Crystal & Symmetry & expt. & Functional & Result \\
\hline
chalcopyrite GaAs$_{0.5}$P$_{0.5}$ & I$\bar{4}$2d, no. 122 & GaAs0.5P0.5 (alloy, F-43m): band gap = 2.05 eV & DD-RSH-CAM with spin-orbit coupling & calculated energy band gap 2.06 eV \\
NaLiV2Mo2O12 & C2/m & - & r2SCAN+rVV10 & shear elastic modulus 30 GPa; Young modulus 76 GPa \\